DFT-PBEsol gives Ti2CoAl3 (R-3m) (at 8 GPa) (remark: without LO-TO splitting) a maximum zone-center phonon frequency (no LO-TO splitting) of 588 1/cm.
GAM gives Ni2As (Fm-3m) an elastic stiffness c44 of 63.26 GPa, a polarization-averaged intraband plasma energy of 6.175 eV, a direction-averaged resistivity scaling figure of merit (ρ0λ) of 6.532 10⁻¹⁶ Ω m² and a Hill-averaged Poisson ratio of 0.366.